DFT results

compound; symmetry; case; theory; transition level above valence band (+3/+1) [eV]; transition level below conduction band (+3/+1) [eV]; transition level above valence band (+1/-1) [eV]; transition level below conduction band (+1/-1) [eV]; transition level above valence band (-1/-3) [eV]; transition level below conduction band (-1/-3) [eV]
tetragonal Ba3InSe4Br; I4/mcm; In vacancy (VIn); r2SCAN+rVV10 with HSE06 band edges; 0.53; 2.62; 1.20; 1.95; 1.55; 1.60